First-principles data

an adlayer of atomic N on Al-terminated Ni2Al3(10-11), 1.21 nm² cell by RPBE//rev-vdW-DF2 (remark: not checked against measurements; lies above a mixture of thinner and denser layers in rev-vdW-DF2) → mean energy of formation per adsorbate from N2(g) at 6.6 per nm² -1.16 eV, mean energy of formation per adsorbate from N2(g) at 8.3 per nm² -1.03 eV
rutile stannic oxide, Pt incorporated on the Sn sublattice by DD-RSH-CAM → highest stable defect charge state 2 e, q_min (lowest stable charge state) 0.00 e
α-cristobalite SiO2(101) with 4.9 Q³ silanols/nm², O atom (in C4H12NO3Si; bonded to H and O; donating an H bond to O) of the adsorbed product of the step O-SiH2(NEt2)* + O3 → O-SiH2(NEtCHMe-OOOH)* (earlier: SiH2(NEt2)2 binds at O-H and loses NEt2 as HNEt2), coverage 0.61 per nm² by PBEsol ΔSCF on r2SCAN+rVV10 geometries (remark: not checked against measurements; the product may have lower forms; less sure, as electrons probably drifted into a level that the hole pulls down) → O 1s core-level shift with respect to O bound to another O in gaseous O3 -2.45 eV
the reaction acac* + N2H4* → Hacac* + NH2NH* on Rh(100), Hacac: acetylacetone (enol), acac: acetylacetonate by harmonic transition-state theory on rev-vdW-DF2 (remark: this method missed its lab check on barriers) → lg(k_rev/s⁻¹) at 300 °C, site-normalised, unit coverages 6.5
amorphous SiO2 containing one OH for every six silicon atoms (simulated as Si36O75H6), reaction Si-OH + CH3OH → Si-OCH3 + H2O of one molecule with one Si-OH bond, at one 1.61 Å bond picked as typical, with the attacked Si bonded to 4 O, and the leaving O to 1 H and 1 Si at an angle of 123° to the bond by r2SCAN on r2SCAN+rVV10 geometries (remark: barely checked against measurements; the glass is a bond-switching model; probably about 0.2 eV too low, to judge by coupled cluster on molecules) → transition-state energy relative to the gas-phase molecule and pristine glass 1.37 eV
polar orthorhombic (Pca21) Hf0.5Zr0.5O2 with Sr on 3.12% of the cation sites and W on 3.12% of the cation sites, stress-free, one quasi-random Hf15Zr15SrWO64 cell, lowest unconstrained path found for polarization reversal in 32 formula units by r2SCAN+rVV10 → average volume per cation in the transition-state structure 33.68 Å3, theoretical electronic band gap (at the transition state) 3.29 eV
reaction of WO2ClF with HF to form WO2F2 and HCl in the gas phase by ωB97X-D3(BJ) → r(W–Cl) of the reacting bond in the first reactant 2.25 Å, Mayer bond order of the reacting W-Cl bond in the first reactant 1.09, q_Hirshfeld(W) in the first reactant 0.89 e, length of the reacting H–F bond in the second reactant 0.93 Å, BO_Mayer(H–F) of the reacting bond in reactant 2 0.97
RhAl (rhodium aluminide) [#221], vacancy-assisted Os migration, starting from Os on Al's site and a vacancy of Al, whose lowest pair has Os moved to Rh's site by optB86b-vdW on r2SCAN geometries (remark: the same calculation in r2SCAN missed its lab check; an upper bound) → activation energy for diffusion with a frozen-in vacancy concentration 1.75 eV
Si(111):H (1 H on each outermost Si), one impact of a neutral 25 eV Ar atom, incident along the normal, aimed at a point 0.1 Å from the highest Si atom, on a line that passes 0.10 Å from H 1.5 Å above the top and 0.10 Å from Si at the top, slab at 0 K by r2SCAN+rVV10 on r2SCAN geometries (remark: not checked against measurements; one trajectory, not a mean) → post-impact energy of the relaxed slab and all species leaving it, kinetic energy excluded, with respect to the original slab and the isolated projectile 9.17 eV
4H-silicon carbide [#186], vacancy on the Si sublattice neighboring Cl incorporated on the C sublattice, on the hexagonal site of C and the quasi-cubic site of Si, net spin 1 μB at charge 0 and 0 μB at charge -1 by DD-r2SCAN + one-dimensional multiphonon theory with HSE06 coupling (remark: from an extrapolated curve; other routes probably dominate; such values missed their lab check badly, and real capture can be far faster) → σ_p(T = 300 K) for direct multiphonon capture of a hole at a defect of charge -1 2.7e-23 cm²
In-Zn-O in the amorphous phase (In:Zn at. ratio 2:1), defect-free, quenched sample 8 by r2SCAN ΔSCF (remark: such values missed their lab check; a learned potential made the glass) → change in the site-averaged binding-energy spacing ΔE_B(O 1s − In 3d) on going from crystalline In2O3 to the sample -0.05 eV, change in the site-averaged binding-energy spacing ΔE_B(O 1s − Zn 2p) on going from crystalline ZnO to the sample -0.42 eV
polar Pca2₁ phase of ZrO2 doped with N on 3.12% of anion sites and compensated by vacancies on 1.56% of O sites, (001) film at +2% biaxial strain, Zr32O61N2 cell, uniform polarization reversal through the tetragonal structure by HSE06 on r2SCAN+rVV10 geometries (remark: not checked against measurements; the path passes a structure below both polar states; the tetragonal structure is distorted) → polarisation switching barrier 9.0 meV per formula unit
F-43m phase of ZnSe with I-for-Se substitution at 6.25% of the Se positions (doping level 1.4×10²¹ cm⁻³), periodic array of neutral dopants, at the undoped r2SCAN lattice, no spin-orbit coupling by TASK on r2SCAN geometries (remark: not checked against measurements; the sampled k-points may miss some valleys) → Fermi energy measured from the bottom of the conduction band 1.196 eV
In-Ga-O in the amorphous phase (In:Ga at. ratio 2:1), O atom (bonded to 2 In and 1 Ga at 1.87 to 2.13 Å), defect-free, quenched sample 6 by HSE06 on r2SCAN geometries (remark: such values missed their lab check; a learned potential made the glass) → nuclear quadrupole coupling constant C_Q of ¹⁷O 5.17 MHz
Cr adsorbed on free-standing monolayer 1T-HfS2 by dielectric-dependent range-separated hybrid r2SCAN (remark: such values missed their lab check) → (0/−1) CTL above the VBM 2.65 eV, (0/−1) CTL below the CBM 0.41 eV, vacuum-aligned ε(0/-1) -4.85 eV
N on O's site near the interface of amorphous Al2O3 on β-Ga2O3(-201), 1.1 Å into the β-Ga2O3 from interface 1 by HSE06 (remark: one site in one model; this method missed its lab check) → (+1/0) charge transition level above the VBM of β-Ga2O3 1.60 eV, (0/-1) charge transition level above the VBM of β-Ga2O3 2.96 eV